First-principles data

transition-state theory on RPBE//r²SCAN+rVV10 gives the etch step (*Si)(*SiH)2Si(OH) + H2O(g) + NH3(g) → (*Si)(*SiH)Si(OH)2 + *SiH2 + NH3(g) (H2O breaking the Si-Si chain bond, with NH3 as the proton's relay) on (110)-oriented silicon in which every top surface atom carries one H atom (A_cell = 1.25 nm²) (remark: r2SCAN+rVV10 missed its lab check on barriers) a log10 of the elementary-step rate constant in s⁻¹ from the adsorbed state at T = 25 °C of -31.5, a log10 of the elementary-step rate constant in s⁻¹ from the adsorbed state at T = 250 °C of -13.4 and a log10 of the elementary-step rate constant in s⁻¹ from the adsorbed state at T = 600 °C of -3.7.